Task: estimate the RPBE on rescaled r2SCAN geometries result for an added boron atom in amorphous TiSi (in one cell, at the highest saddle of the easiest endless path, with nearby atoms Si 1.93, Si 2.01, Ti 2.27, Ti 2.38, Ti 2.42, Ti 2.58, Ti 2.85 Å away, without zero-point energy) (remark: not checked against measurements; for H in metallic glasses such barriers are mostly above the measured ones; a learned potential made the glass).
Answer: Q_perm per atom, from α-rhombohedral B 1.30 eV and E_a for diffusion 1.99 eV

Task: estimate the RPBE on rescaled r2SCAN geometries result for an added oxygen atom in amorphous Cu50Zr50 (no ZPVE, mean of per-cell values) (remark: not checked against measurements; for H in metallic glasses such barriers are mostly above the measured ones; a learned potential made the glass).
Answer: E_a,perm (per atom, vs. triplet O2 gas) -3.36 eV

Q: What does RPBE on rescaled r2SCAN geometries give for an added sulfur atom in amorphous WSi2 (single periodic cell, highest barrier point of the easiest cell-spanning diffusion path, surrounded by Si at 2.11 Å, Si at 2.13 Å, W at 2.31 Å, static energies without ZPE) (remark: not checked against measurements; for H in metallic glasses such barriers are mostly above the measured ones; a learned potential made the glass)?
A: The E_a,perm (per atom, vs. triplet S2 gas) is 2.50 eV.

Q: What does PBEsol on rescaled r2SCAN geometries give for an added oxygen atom in amorphous Ti47N33O20 (ZPE-uncorrected, 1.79, 2.11 and 2.13 Å from nearby titanium atoms, at the highest TS of one cell's lowest-barrier percolating path) (remark: not checked against measurements; exchange with the host's own atoms wasn't searched, and may be easier; for H in metallic glasses such barriers are mostly above the measured ones; a learned potential made the glass)?
A: The E_a,perm (per atom, vs. triplet O2 gas) is -1.66 eV and the E_a for diffusion is 2.98 eV.

Task: estimate the r2SCAN result for an added carbon atom in amorphous W36Si14N50 (no ZPVE, mean of per-cell values) (remark: not checked against measurements; a cell of the glass isn't fully settled; the settled glass's own saddles weren't calculated, which makes the barrier unsure; the glass itself settled at a saddle, which makes this unsure; leaves out a cell with no converged saddle; for H in metallic glasses such barriers are mostly above the measured ones; a learned potential made the glass).
Answer: activation energy for permeation per atom, referenced to carbon in diamond 3.33 eV

Q: What does RPBE on rescaled r2SCAN geometries give for an added chlorine atom in amorphous TiSi (in one cell, at the highest saddle of the easiest endless path, with nearby atoms Ti 2.27, Ti 2.32, Ti 2.34, Ti 2.51, Si 2.60 Å away, without zero-point energy) (remark: not checked against measurements; for H in metallic glasses such barriers are mostly above the measured ones; a learned potential made the glass)?
A: The energy barrier to permeation per permeating atom measured from gas-phase Cl2 is 2.69 eV.

Q: What does r2SCAN give for an added fluorine atom in amorphous Ta36Si14N50 (in one cell, at the highest saddle of the easiest endless path, with nearby atoms Si 2.05, Ta 2.23, Ta 2.23, N 2.27, Ta 2.57 Å away, without zero-point energy) (remark: not checked against measurements; a cell of the glass isn't fully settled; the settled glass's own saddles weren't calculated, which makes the barrier unsure; for H in metallic glasses such barriers are mostly above the measured ones; a learned potential made the glass)?
A: The energy barrier to permeation per permeating atom measured from gas-phase F2 is -1.26 eV.

Q: What does RPBE on rescaled r2SCAN geometries give for an extra S atom in amorphous W2N (in one cell, at the highest saddle of the easiest endless path, with nearby atoms W 2.29, W 2.35, W 2.38, W 2.40, W 2.40, N 2.48, N 2.59 Å away, without zero-point energy) (remark: not checked against measurements; the glass itself settled at a saddle, which makes this unsure; a cell of the glass isn't fully settled; the settled glass's own saddles weren't calculated, which makes the barrier unsure; for H in metallic glasses such barriers are mostly above the measured ones; a learned potential made the glass)?
A: The E_a,perm (per atom, vs. triplet S2 gas) is 2.70 eV.